| Formula | Space group | Theory | Result | experiment |
|---|---|---|---|---|
| trigonal Rb$_2$O | P$\bar{3}$m1 | rev-vdW-DF2 | mass per unit volume 3.45 g cm⁻³ | Rb2O (Fm-3m): density 4 g/cm³ |
| AlB2-type ScB$_2$ | - | DFT-r2SCAN | mass per unit volume 3.67 g cm⁻³; E$_{compound}$ − E$_{competing}$ phases -465 meV/atom; atomization energy per atom 6.36 eV/atom; DOS at the Fermi level 0.28 per eV per atom | density 3.667 g/cm³ (X-ray density) |
| cubic Zr$_3$FeH$_8$ | Pm$\bar{3}$m | DFT-r2SCAN | mass per unit volume 5.49 g cm⁻³; atomization energy per atom 3.78 eV/atom; DOS at the Fermi level 0.304 per eV per atom | - |
| orthorhombic Cs$_2$S$_2$ | Immm | r2SCAN+rVV10 | mass per unit volume 3.30 g cm⁻³; E$_{compound}$ − E$_{competing}$ phases 12 meV/atom; atomization energy per atom 3.08 eV/atom | density 3.83 g/cm³ |
| orthorhombic CaNiN$_2$ | Amm2 | DFT-r2SCAN | mass per unit volume 4.50 g cm⁻³; E$_{compound}$ − E$_{competing}$ phases 214 meV/atom; atomization energy per atom 4.44 eV/atom; DOS at the Fermi level 0.33 per eV per atom | - |
| BaIn2Po4 | I-4 | r2SCAN+rVV10 | mass per unit volume 7.01 g cm⁻³; E$_{compound}$ − E$_{competing}$ phases 59 meV/atom; atomization energy per atom 3.17 eV/atom | - |
| rhombohedral Tl$_6$WO$_{12}$ | R$\bar{3}$ | DFT-r2SCAN | mass per unit volume 10.27 g cm⁻³; E$_{compound}$ − E$_{competing}$ phases -3 meV/atom; atomization energy per atom 3.98 eV/atom | - |
| trigonal GeIBr | P3m1 | r2SCAN+rVV10 | mass per unit volume 4.81 g cm⁻³; E$_{compound}$ − E$_{competing}$ phases 10 meV/atom; atomization energy per atom 2.76 eV/atom | - |